Pd5AlI2 (I4/mmm)
functional: r2SCAN+rVV10
net magnetic moment: 0.00 μB/atom

ScTaS4 (P2)
functional: r2SCAN+rVV10, harmonic
lowest optical phonon at Γ (negative if imaginary) by r2SCAN: 90 cm⁻¹
highest phonon at Γ without the LO shift by r2SCAN: 378 cm⁻¹
lowest phonon among the waves that double the cell (negative if imaginary) by r2SCAN: -22 cm⁻¹
most imaginary phonon (negative, or 0 if there is none) by r2SCAN: -22 cm⁻¹
top of the phonon spectrum by r2SCAN: 398 cm⁻¹